crystal	method	remark	result
S-As-Ga glass (21 at.% As and 19 at.% Ga, balance S)	r2SCAN meta-GGA	a learned potential made the glass	static dielectric constant 13.0
Te-Si-Ge-In glass (35 at.% Si, 17 at.% Ge and 12 at.% In, balance Te)	r2SCAN with HSE06's shift	a learned potential made the glass	refractive index at 1550 nm 4.201
SiAlLaON glass (24.8 at.% Si, 9.9 at.% Al, 6.6 at.% La, 27.6 at.% O and 31.1 at.% N)	r2SCAN with HSE06's shift	a learned potential made the glass	refractive index at 633 nm 1.930
lanthanum aluminum silicon titanium oxide glass (La0.68Al0.13Si0.13Ti0.06O1.595)	r2SCAN with HSE06's shift	a learned potential made the glass	calculated Tauc gap 4.89 eV; refractive index at 633 nm 1.975